| Compound | Symmetry | Functional | Result |
|---|---|---|---|
| hexagonal ordered Sn<sub>0.5</sub>Ge<sub>0.5</sub> | P6<sub>3</sub>mc | WC | bulk modulus 53 GPa |
| tetragonal GeSb<sub>2</sub>Se<sub>4</sub> | I-4m2 | SevenNet-0 (machine-learned potential) | lowest optical phonon at the zone centre (negative if imaginary) -112.0 cm⁻¹ |